| formula | symmetry | method | result |
|---|---|---|---|
| vanadium fluorophosphate (V(PO₄)F) | C2/c, No. 15 | r²SCAN+U shifted to the HSE06 gap | refractive index in the long-wavelength limit 1.95; electronic dielectric constant 3.78; index of refraction at 589 nm 2.03; optical anisotropy Δn in the long-wavelength limit 0.373; birefringence at 589 nm 0.454; Abbe no. 14 |
| niobium vanadium chloride NbVCl₆ | P3̄1m, No. 162 | r²SCAN+U+rVV10 shifted to the HSE06 gap | refractive index in the long-wavelength limit 2.08; electronic dielectric constant 4.32; index of refraction at 589 nm 2.23; optical anisotropy Δn in the long-wavelength limit 0.363; birefringence at 589 nm 0.637; photon energy at which the direct absorption coefficient reaches 1 μm⁻¹ 2.36 eV |
| calcium copper scandium selenide CaCuScSe₃ | P2₁/m, No. 11 | r²SCAN shifted to the HSE06 gap | refractive index in the long-wavelength limit 2.71; electronic dielectric constant 7.33; index of refraction at 589 nm 3.05; optical anisotropy Δn in the long-wavelength limit 0.150; birefringence at 589 nm 0.270; photon energy at which the direct absorption coefficient reaches 1 μm⁻¹ 2.04 eV |
| Zn2InSbO6 | R3 | r²SCAN shifted to the HSE06 gap | refractive index in the long-wavelength limit 1.97; electronic dielectric constant 3.89; index of refraction at 589 nm 2.02; optical anisotropy Δn in the long-wavelength limit 0.033; birefringence at 589 nm 0.033; Abbe no. 29 |